| compound | space group | system | method | calculated smallest direct gap [eV] |
|---|---|---|---|---|
| rhombohedral AsI3 | R-3 | under an applied pressure of 1.5 GPa | rev-vdW-DF2 | 1.840 |